{"compound": "Pt2SnSTe3Se2", "space_group": "Cm, #8", "method": "HSE06+D3(BJ)", "remark": "doubtful: it includes the strain energy of another functional's geometry", "energy relative to the composition-weighted average of SnPt2SSe5 and SnPt2STe5 in their Cm forms [meV/atom]": 31.60}